First-principles data

At the rVV10 level, 2H-WTe2 (P63/mmc, no. 194) shows a computed smallest direct gap of 0.907 eV.
According to r²SCAN, InZn (I41/amd, no. 141) has a density of states within about 0.2 eV of the Fermi level of 0.330 states/eV per atom, a mean Fermi velocity of 16.17 10⁵ m/s, a Drude plasma energy (mean over directions) of 11.35 eV, a Drude plasma energy (in the basal plane) of 10.87 eV, a Drude plasma energy (along c) of 12.26 eV and a resistivity times mean free path, ρλ (mean over directions) of 6.514 10⁻¹⁶ Ω m².
According to r²SCAN, Hf2TiGeC4 (P3m1, no. 156) has a hole mass (harmonic mean over directions) of 1.331 m_e.
At the MACE-MPA-0 (machine-learned potential) level, V2SiO5 (I41/amd, no. 141) (-4.5% uniaxial strain along [001]) shows a lowest optical phonon at the zone centre (negative if imaginary) of 102.3 cm⁻¹.
At the PET-OMat-S (machine-learned potential) level, HfAuAl (P-62m, no. 189) shows a volume of 18.4 Å³ per atom.
According to r²SCAN, CdZn4S3Te2 (R3m) (at 4 GPa) has a volume of 22.8 Å³ per atom.
According to PET-OMat-S+D3(BJ) (machine-learned potential), ZrSn2S5Se (P3m1, no. 156) (remark: without LO-TO splitting) has a highest zone-center phonon frequency of 350 cm⁻¹.
At the HSE06 level, GeSi7 (Cm, no. 8) (-2.4% biaxial strain in the (001) plane) shows a computed band gap of 0.80 eV.